Task: estimate the PET-MAD-S 1.6 (machine-learned potential) result for Mo2WC3 (R32).
Answer: transverse speed of sound in a polycrystal 4.029 km/s and elastic Debye temperature 608.8 K

Task: estimate the MS2 result for orthorhombic Cu<sub>3</sub>SbSe<sub>4</sub> (No. 42).
Answer: density of states within about 0.4 eV of the Fermi level 0.313 states/eV per atom

Q: What does DFT (PBE) give for tetragonal Ge<sub>2</sub>Ni<sub>2</sub>Sr (No. 139)?
A: The density of states within about 0.2 eV of the Fermi level is 0.644 states/eV per atom.

Task: estimate the DFT (PBE) result for O substituting for N in Ca2NCl (P-3m1) (1 in 9).
Answer: substitution energy -2.60 eV

Task: estimate the DFT-LDA result for the trigonal CoCuSn<sub>2</sub> (11-20) surface (No. 164) (4.0 Å film) (remark: doubtful).
Answer: density of states within about 0.2 eV of the Fermi level 1.001 states/eV per atom

Q: What does GLLB-SC give for an ultrathin sheet of γ-GaSe (No. 160) (2 layers)?
A: The hole mass (harmonic mean over directions) is 2.935 m_e.

Q: What does DFT (PBE) give for neutral antisite Mg on the Zn sublattice (MgZn) in trigonal ordered Zn<sub>0.5</sub>Mg<sub>0.5</sub>Se<sub>0.5</sub>Te<sub>0.5</sub> (No. 156) (36-atom cell, from the pure elements)?
A: The defect formation energy is -1.22 eV.

Task: estimate the PET-OMat-S+D3(BJ) (machine-learned potential) result for Cu substituting for Pb in 4H-PbI2 (P63mc) (1 in 8).
Answer: substitution energy 2.29 eV

Task: estimate the DFT (PBEsol) result for an ultrathin sheet of ordered Mo<sub>0.5</sub>W<sub>0.5</sub>S<sub>2</sub>.
Answer: lattice constant a 3.144 Å, mean distance to the nearest neighbour 2.394 Å, height between the outermost atoms 3.126 Å, mean distance from Mo to its 6 nearest neighbours 2.395 Å and mean distance from W to its 6 nearest neighbours 2.395 Å

Task: estimate the PET-OMAD-S (machine-learned potential) result for Ag incorporated on the Sn sublattice (AgSn) in tetragonal Cd<sub>2</sub>S<sub>2</sub>SeSn (No. 107) (1 in 5).
Answer: substitution energy 0.55 eV

Q: What does PBE+D3(BJ) give for NbSe2 (R-3m)?
A: The density of states within about 0.2 eV of the Fermi level is 0.587 states/eV per atom and the mean Fermi velocity is 4.772 10⁵ m/s.

Q: What does DFT (PBEsol) give for TaTi3Zn2Si2 (Fmm2)?
A: The density is 7.268 g/cm³, the mean distance to the nearest neighbour is 2.717 Å, the lattice constant a is 5.502 Å, the lattice constant b is 7.731 Å, the lattice constant c is 10.99 Å and the mean distance from Ti to its 12 nearest neighbours is 2.742 Å.